Simulation summary

crystal; space group; theory; density of electronic states g(E) within roughly 0.4 eV on either side of the Fermi level [states/eV per atom]
Zr2In; P63/mmc; HSE; 0.800